Calculations on Y4InN5 (R-3m) with r2SCAN+rVV10 yield a calculated energy gap of 1.07 eV.
With r2SCAN+rVV10, we obtain for Ag2GeMo2S3 (Pm) a calculated energy gap of 0.00 eV.
Calculations on Pd9Pb (P4/mmm) with r²SCAN yield a calculated energy gap of 0.00 eV.
With r²SCAN, we obtain for InZr3N5 (C2/m) a calculated energy gap of 0.12 eV.
Calculations on Nb12MoSn3 (Pmmm) with r²SCAN yield a calculated energy gap of 0.00 eV.
Calculations on LiMnMoO4F (Cc) with HSE06 yield a calculated energy gap of 3.45 eV.
With GW (G0W0 from r2SCAN), we obtain for LiNO3 (R-3c) a calculated energy gap of 7.35 eV.
Calculations on Cs3RbPb2Sn2 (P23) with HSE06 yield a calculated energy gap of 1.17 eV.
Calculations on Ba3YInSb4 (P63mc) with r²SCAN yield a calculated energy gap of 0.00 eV.
In the lab, Cr2S3 (phase not stated) shows a band gap of 0.9 eV. With HSE06, we obtain for Cr2S3 (R-3c) a calculated energy gap of 1.47 eV.
Calculations on MgHf2O5 (Cmcm) with r²SCAN yield a calculated energy gap of 5.42 eV.
Calculations on RuAu3P3 (P21/c) with r2SCAN+rVV10 yield a calculated energy gap of 0.00 eV.